When an isolated neutral H–As atom pair (most stable electronic state found, E = 0 for the dissociated atoms) is calculated with scalar-relativistic ωB97M-V (remark: not checked against measurements), the interaction energy ΔE_int at 0.6 Å is 45.80 eV, the interaction energy ΔE_int at 0.7 Å is 26.87 eV, the interaction energy ΔE_int at 0.8 Å is 15.08 eV, the interaction energy ΔE_int at 0.9 Å is 7.702 eV, the interaction energy ΔE_int at 1 Å is 3.109 eV and the interaction energy ΔE_int at 1.1 Å is 0.296 eV.

When the gas-phase ion-pair formation e⁻ + AlMe2(nPr) → AlMe2⁺ + nPr⁻ + e⁻ is calculated with ωB97M-V//ωB97X-D3(BJ) (remark: not checked against measurements), the thermodynamic threshold (T = 0 K) is 9.48 eV.